First-principles data

compound	symmetry	case	theory	density of states within about 0.4 eV of the Fermi level [states/eV per atom]	spin polarisation near the Fermi level [%]	net spin moment of the cell [μB]	largest spin moment on one atom [μB]
Fe3Co3O8	R-3m	neutral Fe-on-Co antisite (6-fold site), 28-atom cell	PW91	0.699	-92.72	19	2.296